ScCuBe2Te4 in I-42m | PBEsol | E_form: -0.41 eV per atom
BiTeS in C2/m, +3.6% uniaxial strain along [010], other dimensions held | PET-OMAD-S (machine-learned potential) (remark: without LO-TO splitting) | top zone-centre optical mode: 197 cm⁻¹
ZnAgCaSi2 in I-4m2 | SCAN | density of states within about 0.2 eV of the Fermi energy: 0.189 states/eV per atom
hexagonal Al4SiC4 | r2SCAN | frequency of the lowest Γ-point optical mode (negative values denote imaginary frequencies): 84.61 cm⁻¹